Computed values

Crystal  Space group  System  Method  Remark  Result
VSn2O6  C2/m  -  LDA  -  largest local spin magnetic moment μ_spin 1.113 Bohr magnetons
In₄GaAsSb₄(112̄0) surface  R3m  4.5 Å thick  HSEsol  -  calculated E_g^dir 1.909 eV
Zr₅Mo  P4/mmm  Mn replacing Zr (Mn_Zr) (next to 4 Mo and 9 Zr), on 1 of 20 sublattice sites  r²SCAN  -  substitution energy 0.21 eV
MgMnSi(1 0 0) surface  P4/nmm  5.7 Å thick  PBEsol  -  average nearest-neighbour interatomic distance 2.473 angstrom; vertical distance between the film's topmost and bottommost nuclei 3.905 angstrom; minimum distance between any two atoms 2.338 angstrom
Ge₃Si  P2₁/m  neutral Si antisite on the Ge site (Si_Ge) (site 1 of 3), +2% biaxial epitaxial strain on (001), i.e. {10-10} of the hexagonal parent, 32-atom simulation cell, germanium-rich environment  r²SCAN  doubtful: it includes the strain energy of another functional's geometry  formation enthalpy -0.09 eV
Zr₅Ru₄Ni(1 0 1) surface  P4/mmm  9.5 Å thick  r2SCAN+rVV10  doubtful: it includes the strain energy of another functional's geometry  surface energy 2.77 J m⁻²
Zr₂Al₂Si₂C₅  R3̄m  B replacing C (B_C) (4-fold site), on 1 of 15 sublattice sites  r²SCAN  -  substitution energy 1.74 eV
Fe₅Co₄  I4/mmm  -  PET-OMat-S (machine-learned potential)  -  average volume per atom 11.4 Å^3/atom